Calculated properties

Formula	Space group	Case	Functional	Result
baddeleyite-type hafnia	-	hydrogen–silicon complex (Hᵢ–Si(Hf)), charge -1, C1 symmetry, local vibrational mode: the 3rd highest of 6	r2SCAN meta-GGA	share of the mode's kinetic energy (on an O 1.64 Å from the defect's Si) 0.46; share of the mode's kinetic energy (on the defect's H) 0.30; share of the mode's kinetic energy (on an O 1.63 Å from the defect's Si) 0.12; share of the mode's kinetic energy (on the defect's Si) 0.09
wurtzite GaN	P63mc	Be on Ga's site next to O on N's site, charge 0, C3v symmetry, local vibrational mode: the 3rd highest of 4, 2-fold degenerate, in a phonon gap	r2SCAN meta-GGA	share of the mode's kinetic energy (on the defect's Be) 0.24; share of the mode's kinetic energy (on an N 1.73 Å from the defect's Be, the higher in share of 2 such) 0.16; share of the mode's kinetic energy (on an N 1.73 Å from the defect's Be, the lower in share of 2 such) 0.16; share of the mode's kinetic energy (on an N 1.74 Å from the defect's Be) 0.16; share of the mode's kinetic energy (on the defect's O) 0.08